First-principles data

compound & symmetry & case & theory & remark & surface energy σ [J m-2] \\
\hline
orthorhombic hafnium zirconium iridium nitride Hf$_{2}$ZrIrN(130) surface & Cmcm & - & r²SCAN & - & 1.92 \\
PaHfCo2 & P21/m & (012) surface, no spin & r²SCAN & - & 1.69 \\
orthorhombic Zn$_{4}$Si$_{2}$O$_{7}$(OH)$_{2}$·H$_{2}$O(100) surface & Imm2 & - & r2SCAN+rVV10 & - & 0.86 \\
InGa3As4 & P-43m & (100) surface & r2SCAN+rVV10 & - & 0.97 \\
monoclinic ordered ZnSnAs$_{1.5}$P$_{0.5}$(20$\bar{1}$) surface & C2 & - & r2SCAN+rVV10 & may be polar & 0.99 \\
Pb2Se3 & P-3m1 & (01-11) surface & r2SCAN+rVV10 & - & 0.23 \\
tetragonal Sc$_{4}$NiBi$_{2}$ intermetallic & I4/mcm & (110) slab, treated as non-magnetic & r²SCAN & - & 0.84 \\
tetragonal Ag$_{2}$GaBS$_{4}$(121) surface & I$\bar{4}$ & - & r²SCAN & - & 0.53 \\